Calculated properties

| formula | system | functional | remark | elastic strain energy relative to the stress-free state [meV per formula unit] | ⟨σ_∥⟩ (tension positive) [GPa] |
|---|---|---|---|---|---|
| TiO₂ in the rutile structure | (001)-oriented film under -1% biaxial strain, space group P42/mnm | LDA | not checked against measurements | 7.4 | -4.1 |